| crystal | space group | case | method | remark | ΔE_sub [eV] |
|---|---|---|---|---|---|
| Zr₂PdNiCu₂Ga₂ | P4̄m2 | substitutional zinc impurity at the gallium site, 1 out of 8 | GGA-PBEsol | - | 0.58 |
| LN-type zinc metastannate | - | substitutional palladium impurity at the tin site, 1 out of 8 | MS1 | doubtful: it includes the strain energy of another functional's geometry | 3.81 |
| bcc tungsten | - | substitutional bismuth atom, 1 out of 32 | r²SCAN | doubtful | 3.70 |
| WAl12 | Im-3 | Na substituting for Al, 1 in 24 | PET-OMAD-S (machine-learned potential) | - | 1.45 |
| Mg₉LaY₂ | R3̄m | substitutional strontium impurity at the lanthanum site, 1 out of 4 | r²SCAN+SOC | doubtful: it includes the strain energy of another functional's geometry | 0.16 |
| TiPd₂Zn | I4/mmm | substitutional zirconium impurity at the titanium site, 1 out of 8 | GGA-PBEsol | - | -0.10 |
| LaNi₂O₄ | C2/c | substitutional potassium impurity at the lanthanum site, 1 out of 4 | HSE | doubtful: it includes the strain energy of another functional's geometry | 6.50 |
| La₂Au₇Al₃ | P2/m | substitutional gallium impurity at the aluminum site (next to 2 Al and 6 Au), 1 out of 6 | HSE | - | 0.25 |
| TaWSi₄ | C2/m | substitutional antimony impurity at the silicon site (next to 5 Si, 4 Ta and 1 W), 1 out of 24 | GGA-PBEsol | - | 1.72 |
| LiFeO₃ | P1 | substitutional cobalt impurity at the iron site (site 2 of 2), 1 out of 6 | r²SCAN | not the ground state | 1.58 |
| Mg₃CuAl₃Ge₂ | P31m | substitutional bismuth impurity at the germanium site, 1 out of 6 | PET-OMat-S (machine-learned potential) | - | 0.98 |
| Sc₃CoIn₃Ge₂ | P31m | substitutional aluminum impurity at the germanium site, 1 out of 6 | r²SCAN | - | 0.50 |